CoRu2Sn in Fm-3m / PBEsol / unit-cell parameter a 6.113 Å / ρ 11.04 g/cm³ / mean NN distance 2.647 Å
BaPbH6 in R-3m, at 12 GPa / PBEsol (remark: doubtful) / electronic DOS in a window of about ±0.2 eV centered on the Fermi energy 0.013 states/eV per atom
Mn2Ni3Pd3 in P-4m2 / MACE-MPA-0 (machine-learned potential) / softest optical mode frequency at q = 0 (negative if unstable) 103.1 cm^-1
AsClSi in Ima2, under 1.5 GPa pressure / PBE+D2 / theoretical E_g 0.8 eV
CuInS2 in R-3m / revTPSS (remark: doubtful) / electronic DOS in a window of about ±0.2 eV centered on the Fermi energy 0.301 states/eV per atom
O4SiSn in P-421m / PBE (remark: doubtful: it includes the strain energy of another functional's geometry) / E_f -1.9 eV atom⁻¹
BiSbSe2Te, atomically thin sheet, ε_xx = +4%, other strain components zero, x ∥ shortest lattice vector / PBE+D3(BJ) / energy difference ΔE with respect to the unstrained lattice 8.459 meV per atom / in-plane uniaxial stress (+ tensile, − compressive) 2.309 N/m
NbO10Ta3 in Pm, (001) biaxial strain, ε = +1.6% / vdW-DF-C09 / electron band mass 0.59 m_0
Al5Co4Ni in P4/m, -3.6% (001) biaxial strain, out-of-plane dimension fixed / PBEsol / electronic DOS in a window of about ±0.2 eV centered on the Fermi energy 0.572 states/eV per atom / highest spin magnetic moment among all atomic sites 0.000 μB
AsTeCl, sheet / PBE / electron affinity 4.3 eV
CsLaO6Zr2 in Amm2 / PBEsol (remark: doubtful) / electron band mass 0.74 m_0
CN2NbTi2 in P-3m1, (0001) biaxial strain, ε = -1.5% / PBEsol / average volume per atom 10 Å3/atom
Ta5Al2C3 in R-3m / PET-OMat-S (machine-learned potential) (remark: without LO-TO splitting) / highest optical phonon frequency at Γ 650 cm^-1
CdHgSTe in R3m, under 2 GPa pressure / PET-OMat-S (machine-learned potential) / average volume per atom 30 Å3/atom
Ta2VMn in P2/m, -2% biaxial strain in the (001) plane / MACE-MPA-0 (machine-learned potential) / average volume per atom 15 Å3/atom
AlB3As4 in Amm2 / HSE06@PBE / theoretical E_g 1.0 eV